DFT results

Formula, Symmetry, Case, Theory, Result
GaAlN2, R3m, "+2% biaxial strain in the (10-10) plane, other dimensions held", r²SCAN, static permittivity 9.4
MgCdZn2S4, I-42m, "+1.5% [110] uniaxial strain, lateral dimensions fixed", DD-PBE0, computed smallest direct gap 3.426 eV
MgCdHgSe3, Cm, -, r²SCAN, density 5.643 g/cm³; mean distance to the nearest neighbour 2.605 Å; lattice constant a 14.26 Å; lattice constant b 4.319 Å; lattice constant c 6.065 Å; β of the conventional cell 115.2 °
Cs2MgI2Cl2, I4/mmm, -, PET-OMAD-S (machine-learned potential), elastic constant C44 1.17 GPa; highest zone-centre vibration of the computed cell 218.1 cm⁻¹; energy of mixing from Cs2MgCl4 and Cs2MgI4 in the I4/mmm structure -14.11 meV/atom; Poisson's ratio (Hill average) 0.343; longitudinal speed of sound in a polycrystal 2.356 km/s; transverse speed of sound in a polycrystal 1.150 km/s
rhombohedral Al4C3, -, "-4.5% [1-100] uniaxial strain, lateral dimensions fixed", CHGNet 0.3.0 (machine-learned potential), "energy relative to the unstrained cell 17.37 meV/atom; uniaxial stress, positive in tension -10.94 GPa"
MgCoGe, P4/nmm, under biaxial strain of -0.75% in the (001) plane, rev-vdW-DF2, volume 15.3 Å³/atom
In8PAs7, R3m, -, PET-OMat-S (machine-learned potential), lowest optical phonon at the zone centre (negative if imaginary) 22.64 cm⁻¹; mean lattice thermal conductivity at 300 K 16.50 W/(m K); lattice thermal conductivity across the c axis at 300 K 16.93 W/(m K); lattice thermal conductivity along the c axis at 300 K 15.65 W/(m K); mean lattice thermal conductivity at 300 K with a single isotope of each element 16.52 W/(m K)
Tl2PdCl3Br, Amm2, -, GGA-PBEsol, lowest optical phonon at the zone centre (negative if imaginary) 33.28 cm⁻¹; mean electronic relative permittivity 4.296; long-wavelength refractive index (mean over directions) 2.073